Formula; Symmetry; Case; Theory; Result
orthorhombic LaGaO3; Pnma; +3.6% shear strain between [100] and [010]; DFT (PBEsol); "energy relative to the unstrained cell 4.462 meV/atom; shear stress 3.344 GPa"
rocksalt MgSe; Fm-3m, #225; uniaxial strain ∥ [111]: -4.5%, transverse dimensions constant; DFT (r2SCAN); "energy relative to the unstrained cell 17.77 meV/atom; uniaxial stress, positive in tension -6.331 GPa"
TiNbNi₂Zn₂; P-3m1, #164; +2% uniaxial strain parallel to [1-100]; PET-OMat-S (machine-learned potential); "energy relative to the unstrained cell 3.227 meV/atom; uniaxial stress, positive in tension 3.685 GPa"
Ca₃SeC₃; Cmmm, #65; +1% uniaxial strain parallel to [010]; vdW-DF-C09; "energy relative to the unstrained cell 1.035 meV/atom; uniaxial stress, positive in tension 1.638 GPa"
BaZrO₃; I4/mcm, #140; under +1.5% shear between [110] and [001]; r2SCAN+D3(BJ)-ATM; "energy relative to the unstrained cell 0.904 meV/atom; shear stress 1.336 GPa"
KNaPb2Br6; R3; +1.6% uniaxial strain along [1-100]; PET-OMat-S+D3(BJ) (machine-learned potential); "energy relative to the unstrained cell 0.351 meV/atom; uniaxial stress, positive in tension 0.199 GPa"
Sn₂Ge₂STe₃; R3m, #160; under biaxial strain of +3% in the (0001) plane, other dimensions fixed; DFT (PBEsol); "energy relative to the unstrained cell 16.31 meV/atom; mean in-plane stress, positive in tension 3.054 GPa"
chalcopyrite-type ZnSnP₂; -; +1.5% uniaxial strain parallel to [110]; DFT (r2SCAN); "energy relative to the unstrained cell 1.762 meV/atom; uniaxial stress, positive in tension 1.653 GPa"
CdZnSe₂; P-4m2, #115; -2% isotropic strain within the (001) plane; DFT (r2SCAN); "energy relative to the unstrained cell 4.162 meV/atom; mean in-plane stress, positive in tension -1.279 GPa"
PbSn₂ZnS₄; Cm, #8; +1.5% isotropic strain within the (100) plane; DFT (PBEsol); "energy relative to the unstrained cell 1.763 meV/atom; mean in-plane stress, positive in tension 0.771 GPa"
thortveitite-type Lu₂Si₂O₇; -; +3% isotropic strain within the (100) plane; PBEsol+D3(BJ); "energy relative to the unstrained cell 13.08 meV/atom; mean in-plane stress, positive in tension 5.662 GPa"
Sr₂AlNbO₆; I4/m, #87; uniaxial strain ∥ [110]: +2.4%, transverse dimensions constant; MACE-MPA-0+D3(BJ) (machine-learned potential); "energy relative to the unstrained cell 5.752 meV/atom; uniaxial stress, positive in tension 6.134 GPa"
SnGe₃SeTe₃; Pm, #6; -1% isotropic strain within the (001) plane; r2SCAN+rVV10; "energy relative to the unstrained cell 1.401 meV/atom; mean in-plane stress, positive in tension -0.805 GPa"
CdI2-type SiS₂; -; +0.5% uniaxial strain parallel to [11-20]; PET-OMat-S+D3(BJ) (machine-learned potential); "energy relative to the unstrained cell 0.223 meV/atom; uniaxial stress, positive in tension 0.811 GPa"
Ba₂InO₃Br; P4/nmm, #129; +1% isotropic strain within the (001) plane; PET-OMat-S (machine-learned potential); "energy relative to the unstrained cell 1.433 meV/atom; mean in-plane stress, positive in tension 1.146 GPa"
BaAl₂Se₂Te₂; Cccm, #66; -2% uniaxial strain parallel to [100]; r2SCAN+D4+SOC; "energy relative to the unstrained cell 2.651 meV/atom; uniaxial stress, positive in tension -1.304 GPa"